formation of CH3NCH2* and H* from adsorbed N(CH3)2 on (010)-oriented ScSi with Sc/Si surface termination (Miller indices for c < a < b) | RPBE//rev-vdW-DF2 | barrier height from the adsorbed reactant to the transition state: 1.15 eV
CH2NH2(ads) → CH2(ads) + NH2(ads) on mixed-terminated (Ni/Si) NiSi(111) | rev-vdW-DF2 (remark: this method missed its lab check) | barrier height from the adsorbed reactant to the transition state: 1.12 eV